{"formula": "V_P near the HfO₂/InP(001) interface with In termination", "case": "4.9 Å into the InP from interface 2, the lower cation-terminated (001) face of InP against HfO2, at a site bonded to 4 In", "xc": "HISS", "remark": "one site in one model; shallow levels aren't counted", "thermodynamically stable charge state for EF at the InP valence band maximum [e]": 1, "thermodynamically stable charge state at EF = E_CBM in InP [e]": -1}